Computed values

When MoTe6O6F30 (P-1) is calculated with r2SCAN+D4, the average volume per atom is 14 Å³/atom.
We ran DD-r2SCANH with spin-orbit coupling on PbSb2O6-type calcium metaantimonate (P-31m) and found that its calculated band gap is 6.3 eV. Measurements on CaSb2O6 (P-31m) find a band gap of 3.6 eV (layered structure).
When Cu3Ni4GeV16O48 (C2) is calculated with DFT (r2SCAN), the G is 31 GPa and the elastic modulus is 82 GPa.
When the H interstitial in LaMg12 (I4/mmm) is calculated with DFT (r2SCAN) (remark: in a cell of 13 atoms), the H binding energy (one added atom) is 0.09 eV and the change in cell volume induced by one extra hydrogen atom is 1.4 Å3.
We ran DFT (r2SCAN) on orthorhombic bismuth(III) selenide (element: Bi) and found that its average screening-induced shift of the bismuth 4f7/2 level is 0.31 eV.
We ran an optimally tuned hybrid (PBE-based) on Rh2O3 (R-3c) and found that its optimally tuned short-range exact-exchange fraction is 10.6 % and its spread of the Wannier function used for tuning is 3.63 Å².
We ran DFT (r2SCAN) on CaBeO2 (P3_121) and found that its calculated band gap is 5.9 eV.
When suolunite (Ca2Si2O5(OH)2·H2O) is calculated with r2SCAN+U ΔSCF, scaled to measurement, the estimated position of the lowest-energy 4f–5d absorption of trivalent cerium is 3.94 eV.